With DFT (r2SCAN), we obtain for La2O3-SrO glass (molar ratio 47.1:52.9) (remark: a learned potential made the glass) a static relative permittivity of 19.8.

Calculations on B2O3-MgO-Al2O3 glass (molar ratio 55.5:31.9:12.6) with DFT (r2SCAN) (remark: a learned potential made the glass) yield a static relative permittivity of 5.22.

Calculations on amorphous Ta47Hf30Ti12Zr11 oxide with DFT (r2SCAN) (remark: a learned potential made the glass) yield a static relative permittivity of 18.4.

With DFT (r2SCAN), we obtain for Ta2O5-TiO2 glass (molar ratio 40.8:59.2) (remark: a learned potential made the glass) a static relative permittivity of 23.8.

Calculations on Te75Ge17As8 glass with DFT (r2SCAN) (remark: a learned potential made the glass) yield a static relative permittivity of 21.8.

Calculations on Se61As25Sb14 glass with DFT (r2SCAN) (remark: a learned potential made the glass) yield a static relative permittivity of 13.9.

Calculations on TiO2-MgO-ZrO2 glass (molar ratio 50:34:16) with DFT (r2SCAN) (remark: a learned potential made the glass) yield a static relative permittivity of 23.2.

With DFT (r2SCAN), we obtain for Al2O3-ZrO2 glass (molar ratio 51.5:48.5) (remark: a learned potential made the glass) a static relative permittivity of 13.6.

Calculations on Si0.9B0.1O0.13N1.21 glass with DFT (r2SCAN) (remark: a learned potential made the glass) yield a static relative permittivity of 7.76.

With DFT (r2SCAN), we obtain for amorphous Ta64Ba36 oxide (remark: a learned potential made the glass) a static relative permittivity of 14.6.

Calculations on SiO2-Al2O3-CaO glass (molar ratio 74.2:12.4:13.5) with DFT (r2SCAN) (remark: a learned potential made the glass) yield a static relative permittivity of 5.41.

With DFT (r2SCAN), we obtain for Ga2O3/In2O3-doped SnO2 glass (11.6 mol% Ga2O3 and 4 mol% In2O3) (remark: a learned potential made the glass) a static relative permittivity of 14.2.